NbCr2Si (Ama2, no. 40), fixed Ta2NbSi cell by AM05 → density of states within about 0.2 eV of the Fermi energy 0.864 states/eV per atom, largest local magnetic moment (spin contribution) 0.001 Bohr magnetons
TaZr2Mn (Immm) by TM → calculated VBM–CBM gap 0.00 eV
Hf2Ti3VN6 (P-3m1, no. 164) by r²SCAN+rVV10 → density of states within about 0.4 eV of the Fermi energy 0.484 states/eV per atom
CaMgAsCl (R-3m, no. 166), under 6 GPa by HSE06+D3 → lattice constant a 4.222 Å, lattice parameter c 33.42 Å, calculated density 3.374 g/cm3, average nearest-neighbor distance 2.627 Å, shortest bond length from Ca to its first coordination sphere 2.685 Å, distance from calcium to the furthest atom in its first coordination sphere 2.982 Å
Te2Se (P63mc), +3% uniaxial strain along [1-100], other dimensions held by LDA → E(ε) − E(0) 5.429 meV atom⁻¹, tension-positive uniaxial stress 1.972 GPa
Cs2TiBr4Cl2 (I4/mmm, no. 139) by mTASK (remark: doubtful) → hole eff. mass (directional harmonic avg.) 1.486 mₑ
Ge2As2Te5 (P-3m1, no. 164) by CAM-B3LYP → calculated smallest direct gap 2.476 eV
BaZrN2 (I-42d) by PBEsol → total (electronic + ionic) dielectric constant 17.2